Calculated properties

HNiOCl in Cm, Pd substituting for Ni, 1 in 9
functional: LDA+U
total magnetization of the cell: 14 Bohr magnetons
maximum atom-resolved spin moment: 1.676 Bohr magnetons

BiIn3Se6 in P21/m, Sn substituting for In (site 2 of 3), 1 in 12
functional: DFT (LDA)
remark: doubtful: it includes the strain energy of another functional's geometry
energy of substitution: 0.78 eV